Compound	System	Functional	Remark	Change in standard Gibbs free energy at 25 °C [kJ mol⁻¹]
aqueous conversion of [Ag(C2H3N3)2]⁺ (linear, singlet, ligand bound by 2 ring N, protonated at ring N ×2) to [Ag(C2H3N3)2(H2O)]⁺ (T-shaped, singlet, ligand bound by 2 ring N, protonated at ring N ×2)	balanced by liquid water; ligand, in any protonation state: 1,2,4-triazole	r²SCAN-D4/SMD//B3LYP-D4 with no outer waters	not checked against measurements	5.6
aqueous conversion of [Cd(C6H4O2)(OH)(H2O)]⁻ (roughly tetrahedral, singlet, ligand bound by 2 phenolic O) to [Cd(C6H4O2)(OH)]⁻ (trigonal planar, singlet, ligand bound by 2 phenolic O)	balanced by liquid water; ligand, in any protonation state: catecholate	LC-ωPBE-D3(BJ)/SMD//B3LYP-D4 with no outer waters	not checked against measurements	-5.1
aqueous conversion of [Hf(HPO4)(H2PO4)(OH)3(H2O)]²⁻ (distorted octahedral, singlet, ligand bound by 2 phosphoryl O, protonated at phosphoryl O ×3) to [Hf(H2PO4)2(OH)4]²⁻ (octahedral, singlet, ligand bound by 2 phosphoryl O, protonated at phosphoryl O ×4)	balanced by liquid water; ligand, in any protonation state: phosphate	r²SCAN-D4/SMD//B3LYP-D4 with no outer waters	not checked against measurements	5.2
the aqueous conversion of [Mn(C2H5O7P2)(H2O)4]⁻ (octahedral, sextet, ligand bound by 2 phosphoryl O, protonated at alcohol O and phosphoryl O) to [Mn(C2H5O7P2)(H2O)3]⁻ (octahedral, sextet, ligand bound by 3 phosphoryl O, protonated at alcohol O and phosphoryl O)	balanced by liquid water; ligand, in any protonation state: 1-hydroxyethane-1,1-diphosphonate	r²SCAN-D4/SMD//B3LYP-D4 with no outer waters	not checked against measurements	4.8
aqueous conversion of [Ba(C2O4)(OH)(H2O)6]⁻ (dodecahedral, singlet, ligand bound by 1 carboxyl O) to [Ba(C2O4)(OH)(H2O)4]⁻ (pentagonal bipyramidal, singlet, ligand bound by 2 carboxyl O)	balanced by liquid water; ligand, in any protonation state: oxalate	ωB97M-V/SMD//B3LYP-D4 with 12 explicit outer waters and a learned potential's vibrations	not checked against measurements; unsure by about 10 kJ/mol	8.0
the aqueous conversion of [FeCl3(OH)(H2O)]⁻ (trigonal bipyramidal, sextet) to [FeCl3(OH)]⁻ (tetrahedral, sextet)	balanced by liquid water	LC-ωPBE-D3(BJ)/SMD//B3LYP-D4 with no outer waters	not checked against measurements	-25.3
the aqueous conversion of [Fe(C5H7O2)2(H2O)2]⁺ (octahedral, sextet, ligand bound by 4 carbonyl O) to [Fe(C5H7O2)2(H2O)]⁺ (trigonal bipyramidal, sextet, ligand bound by 4 carbonyl O)	balanced by liquid water; ligand, in any protonation state: acetylacetonate	LC-ωPBE-D3(BJ)/SMD//B3LYP-D4 with no outer waters	not checked against measurements	18.1
aqueous conversion of [Ca(C4H5O6)(H2O)7]⁺ (square antiprismatic, singlet, ligand bound by 1 carboxyl O, protonated at alcohol O ×2 and carboxyl O) to [Ca(C4H5O6)(H2O)4]⁺ (capped trigonal prismatic, singlet, ligand bound by 1 alcohol OH and 2 carboxyl O, protonated at alcohol O, carboxyl O and coordinated alcohol O)	balanced by liquid water; ligand, in any protonation state: L-tartrate	r²SCAN-D4/SMD//B3LYP-D4 with no outer waters	not checked against measurements	-5.2
aqueous conversion of [TiO(C2H4O2)2(H2O)3]²⁺ (distorted octahedral, singlet, ligand bound by 2 carboxyl O, protonated at carboxyl O ×2) to [Ti(C2H3O2)(C2H4O2)(OH)(H2O)3]²⁺ (pentagonal bipyramidal, singlet, ligand bound by 3 carboxyl O, protonated at carboxyl O)	balanced by liquid water; ligand, in any protonation state: acetate	LC-ωPBE-D3(BJ)/SMD//B3LYP-D4 with no outer waters	not checked against measurements	17.3
the aqueous conversion of [Ba(C2H4O7P2)(H2O)4]²⁻ (distorted capped trigonal prismatic, singlet, ligand bound by 3 phosphoryl O, protonated at alcohol O) to [Ba(C2H5O7P2)(OH)(H2O)5]²⁻ (dodecahedral, singlet, ligand bound by 2 phosphoryl O, protonated at alcohol O and phosphoryl O)	balanced by liquid water; ligand, in any protonation state: 1-hydroxyethane-1,1-diphosphonate	PBE0-D3(BJ)/SMD//B3LYP-D4 with no outer waters	not checked against measurements	15.0
aqueous conversion of [WO3(C6H5O)(OH)]²⁻ (distorted trigonal bipyramidal, singlet, ligand bound by 1 phenolic O) to [WO2(C6H5O)(OH)3]²⁻ (octahedral, singlet, ligand bound by 1 phenolic O)	balanced by liquid water; ligand, in any protonation state: phenolate	r²SCAN-D4/SMD//B3LYP-D4 with no outer waters	not checked against measurements	17.4
the aqueous conversion of [Cd(C2H5O7P2)(H2O)4]⁻ (octahedral, singlet, ligand bound by 2 phosphoryl O, protonated at alcohol O and phosphoryl O) to [Cd(C2H5O7P2)(H2O)5]⁻ (capped trigonal prismatic, singlet, ligand bound by 2 phosphoryl O, protonated at alcohol O and phosphoryl O)	balanced by liquid water; ligand, in any protonation state: 1-hydroxyethane-1,1-diphosphonate	PBE0-D3(BJ)/SMD//B3LYP-D4 with no outer waters	not checked against measurements	14.8